{"formula": "Ruddlesden-Popper Sr2HfO4", "case": "(001) film at 0% biaxial strain, space group P42/ncm, the ideal Ruddlesden-Popper cell's axes a ≤ b, single domain at 0 K and fixed strain", "xc": "r²SCAN+rVV10 with PBEsol's Born charges and ε∞", "remark": "not checked against measurements", "mean static permittivity": 19.5, "static permittivity normal to the film": 14.0, "static permittivity along a": 22.3, "static permittivity along b": 22.3, "static permittivity along c": 14.0}